Computed values

- Hf on Se's site in free-standing monolayer 2H-WSe2: r²SCAN+rVV10 (remark: a lower bound, as the guest's own compounds aren't counted; not checked against measurements) formation energy when neutral (W-rich, with Hf from hcp Hf) 2.25 eV, formation energy when neutral (Se-rich, with Hf from hcp Hf) 3.06 eV
- free-standing 2H-WS2 monolayer with P replacing one S atom and a neighbouring S atom missing from the same plane: DFT-HSE06 (remark: not checked against measurements) formation energy when neutral (from black P and α-S) 5.12 eV
- substitutional As on the S site in freestanding 2H-MoS2 monolayer: rev-vdW-DF2 (remark: a lower bound, as the guest's own compounds aren't counted; not checked against measurements) formation energy when neutral (Mo-rich, with As from solid As) 0.82 eV, formation energy when neutral (S-rich, with As from solid As) 2.16 eV